First-principles data

r2SCAN+rVV10 gives a gain peak (mostly the antisymmetric C-H stretch of CH3 bonded to N; the lower in wavenumber of 2 such) in the infrared difference spectrum (after less before, reacting groups only, field normal to the surface, 20 cm-1 line width) of the step Si-H* + HfCp(NMe2)3 → Si-Hf(C5H5)(NMe2)2* + HNMe2 on Si(100)-(2×1), with one H on each dimer atom (1.2 nm² cell) (remark: the product may have lower forms) a harmonic wavenumber of 2985 cm^-1.